Formula & Space group & System & Method & Density of states within about 0.2 eV of the Fermi level [states/eV per atom] & Mean in-plane stress, positive in tension [GPa] \\
\hline
ZrSb2 (zirconium antimonide) & Fddd, #70 & ε_biax = -2.25% in the (100) plane & PBE & 0.626 & -3.907 \\